Calculated properties

C10H10Br6N2O2U (space group P-1) by r2SCAN+rVV10 → elastic modulus c44 11.2 GPa, elastic modulus c55 3.5 GPa, elastic modulus c66 6.4 GPa, elastic modulus c14 -2.4 GPa, elastic modulus c15 -0.8 GPa, elastic modulus c16 -2.3 GPa